{"compound": "Sn in place of one Ta atom 3.3 Å below the Si-terminated TaSi2(10-12) surface", "method": "rev-vdW-DF2", "remark": "metastable, as a structure with a displaced host atom lies lower", "Δz of Sn from the topmost clean-surface atoms (positive outward) [Å]": -2.71, "deviation of the tin atom from the regular lattice position [Å]": 0.61, "distance between Sn and the closest Si atom [Å]": 2.70, "distance between Sn and the closest Ta atom [Å]": 3.01, "atoms-in-molecules (AIM) charge of tin [e]": 0.30, "Δr_max (host atoms) [Å]": 0.98}